Calculations on Sb incorporated on the Se sublattice (SbSe) in Al2MgSe4 (space group No. 82) (on 1 of 20 sublattice sites) with hybrid DFT (HSE06) yield a calculated HOMO-LUMO energy gap ΔE_HL of 1.497 eV, a cell spin magnetic moment of 1 Bohr magnetons and a maximum local spin moment of 0.356 Bohr magnetons. Calculations on I incorporated on the Te sublattice (ITe) (site 1 of 3) in MoSTe3W (space group No. 8) (on 1 of 12 sublattice sites) with GAM yield a calculated HOMO-LUMO energy gap ΔE_HL of 0.000 eV. With hybrid DFT (HSE06), we obtain for Pb substituting for Se (site 2 of 3) in HfSe3 (space group P21/m) (1 in 24) a calculated HOMO-LUMO energy gap ΔE_HL of 0.000 eV. Calculations on a neutral Ni vacancy (VNi) in F4NiRb2 (space group No. 139) (28-atom supercell) with DFT (r2SCAN) (remark: doubtful) yield a calculated HOMO-LUMO energy gap ΔE_HL of 0.270 eV.